transition-state theory on HSE06-D3(BJ)//r2SCAN+rVV10 run on a-HfO2 (6.7 OH/nm²), reaction O-H* + HfCp2Cl2 → O-Hf(C5H5)Cl2* + CpH (HfCp2Cl2 = dichlorobis(cyclopentadienyl)hafnium) at a full inhibitor layer of butanethiol (bound by BuSH + OH* → C4H9S* + H2O; 3.3 per nm²), cell footprint 1.19 nm², gas pressure set to 10 Pa (remark: not checked against measurements; a surface atom is drawn up, over an unknown barrier; from a constrained structure, not a true saddle; one patch of a glass that a learned potential made; with estimated vibrations) finished: base-10 logarithm of the per-site net rate in s⁻¹ at 150 °C, assuming no competing reactions = -19.4, base-10 logarithm of the per-site net rate in s⁻¹ at 250 °C, assuming no competing reactions = -16.1, base-10 logarithm of the per-site net rate in s⁻¹ at 350 °C, assuming no competing reactions = -13.9
rev-vdW-DF2 on r2SCAN+rVV10 geometries run on SiN:H (amorphous, H content 20 at.%, model Si44N62H26), reaction Si-H + H2 → Si-H + H2 of one molecule with one Si-H bond, scissile bond 1.48 Å, one site picked for a low-lying TS, Si reaction center bound to 1 H and 3 N, departing H bound to 1 Si (remark: the same calculation in r2SCAN+rVV10 missed its lab check on reaction energies; the glass is a bond-switching model; an exchange, so it measures only a rearrangement of the glass) finished: final-state energy relative to the free reactant molecule and pristine glass (by-product in the gas phase, negative if exoergic) = 0.00 eV
transition-state theory on optB88-vdW//r2SCAN+rVV10 run on a-SiO2 (4.1 OH/nm²), isopropoxodimethylaluminium adsorbed on a full inhibitor layer of (dimethylamino)trimethylsilane (bound by SiMe3(NMe2) + H* → SiC3H9* + C2H7N; 2.8 per nm²), less one molecule per cell,, cell footprint 1.45 nm², gas pressure set to 10 Pa (remark: not checked against measurements; one patch of a glass that a learned potential made; the slab has a lower form; with estimated vibrations) finished: log10(equilibrium coverage) of the molecularly adsorbed species at 250 °C, as a fraction of sites and with reactions neglected = -4.4
r2SCAN+rVV10 run on single Ru adatom on 2 ML pseudomorphic Au/Ru(0001) (remark: not checked against measurements; the adatom is metastable, as it's lower once it enters or rearranges the surface; the added element's arrangement is assumed) finished: Ed (hopping, easiest direction) = 0.297 eV
r2SCAN run on RuAl (space group Pm-3m), free-standing 0.95 nm diameter [100] nanowire, 16 atoms per repeat, as Al8Ru8 (remark: magnetic here, unlike the bulk, perhaps spuriously; functionals differ widely on its moments) finished: g(EF), electronic density of states per atom at the Fermi level = 0.727 states/(eV atom)
B2GP-PLYP-D3(BJ)//ωB97X-D3(BJ) run on electron-induced loss of a singly charged hydrogen cation from gas-phase WH6 leaving neutral WH5 and 2 free electrons (remark: not checked against measurements) finished: 0 K thermochemical limit for the reaction = 16.27 eV
detailed balance with unit sticking on rev-vdW-DF2 run on CH4 adsorbed on Si-terminated HfSi(210) (axes b < c < a) (remark: this method missed its lab check on binding energies) finished: log10 k_des(200 °C) in s⁻¹ = 11.5, log10 k_des(300 °C) in s⁻¹ = 11.9, log10 k_des(400 °C) in s⁻¹ = 12.1
r2SCAN+rVV10 run on bare Mo(110) surface, reaction toluidine → C7H8N* + H* (by N-H scission; toluidine = p-toluidine), lateral cell area: 1.12 nm² (remark: not checked against measurements) finished: annealed-surface reaction energy, separated reactants to adsorbed products = -3.85 eV
PBEsol ΔSCF on r2SCAN+rVV10 geometries run on clean c-TaN(100) with a distorted structure, surface Ta atom (bonded to H and 5 N; 0.5 Å below the adsorbate-free surface's top heavy atom) beside reacted HCl (split into Cl (on Ta) and H (on Ta)), areal coverage of 0.65 per square nanometer (remark: its lab check passed, but had no case like this; the thin slab distorts; the surface is metastable, as it has a lower form; the slab is probably too thin, so it may be 0.4 eV off; its calibration, in a metal, may not carry over; other products may be lower) finished: Ta 4f7/2 binding energy (referenced to the Fermi level, calibrated to one measured line) = 23.52 eV
scalar-relativistic LDA run on pair of neutral Kr and Te atoms in vacuum, lowest state found, referenced to the free atoms (remark: not checked against measurements) finished: interaction energy at a separation of 3.5 Å = -0.089 eV, interaction energy at a separation of 3.75 Å = -0.078 eV
HSE06 on r2SCAN geometries run on amorphous-phase InGaZnO4, In atom (bonded to 5 O; 3.67 Å from the defect) at an O vacancy holding one H (charge -1; as H on metal; the missing O was bonded to 2 Ga and 1 Zn; nearest metals Zn at 1.6 Å, Ga at 1.8 Å, Ga at 1.9 Å, Zn at 3.2 Å and In at 3.3 Å) (remark: such values missed their lab check, which had only other elements; a learned potential made the glass; it may ionize in a larger cell; metals trap two of the electrons, and in HSE06 such forms are almost never as stable as charge +1) finished: C_Q(¹¹⁵In) = 206 MHz
transition-state theory on HSE06-D3(BJ)//r2SCAN+rVV10 run on amorphous Al2O3 with 7.2 OH per nm², MoO2Cl2 adsorbed on a full inhibitor layer of acetylacetone (enol) (bound by Hacac + OH* → C5H7O2* + H2O; 3.6 per nm²), less one molecule per cell,, 1.11 nm² cell, gas at 10 Pa (remark: not checked against measurements; it binds more strongly between the inhibitors; one patch of a glass that a learned potential made; rates may be too high at low temperature; the slab has a lower form; with estimated vibrations) finished: log10(equilibrium coverage) of the molecularly adsorbed species at 400 °C, as a fraction of sites and with reactions neglected = -9.9
r2SCAN-D4//ωB97X-D3(BJ) run on gaseous Se(iPr)Cl, name: chloro(isopropyl)selenium (remark: not checked against measurements) finished: vertical IP = 8.42 eV, adiabatic ionization energy = 8.33 eV, vertical first electron affinity = 0.23 eV, electron affinity E(optimized neutral) − E(optimized anion) = 1.58 eV, anion VDE = 2.82 eV
r2SCAN run on Mo impurity at the Σ5 (310)[001] symmetric tilt grain boundary in face-centered cubic Cu, solute coverage of one atom per 0.81 nm² (remark: only its sign was checked against measurements) finished: change in Griffith work of interfacial separation per solute atom (Rice-Wang, negative if embrittling), solute at the energetically preferred site on either fracture surface = 0.43 eV, areal change in separation energy caused by the solute, for the most favorable site on either fracture surface = 0.09 J m-2
rev-vdW-DF2 run on atomic F adsorbed on Ir(111) precovered with 11.6 F per nm², 1.03 nm² cell finished: q_ads (Bader) = -0.46 e, Δφ on adsorption = 0.14 eV, largest harmonic frequency of the adsorbed species = 561 cm⁻¹
ωB97M-V//r2SCAN+rVV10 run on monoclinic ZrO2(-111), hydroxylated (4.5 bridging OH per nm²), reaction [C4H10O3P]H* + HfCl4 → [C4H10O3P]HfCl3* + HCl at a full inhibitor layer of butylphosphonic acid (bound by BuPO3H2 + OH* → PC4H10O3* + H2O; 4.5 per nm²), less one molecule per cell,, lateral cell area: 1.33 nm² (remark: not checked against measurements; an unconfirmed saddle; the reference layer relaxed to a lower form) finished: ETS − E(separated reactants) = 0.17 eV, activation energy Ea referenced to the adsorbed state = 0.68 eV